We ran DFT (r2SCAN) on the (2 1 1) face of B2 PdY and found that its work function Φ is 3.07 eV.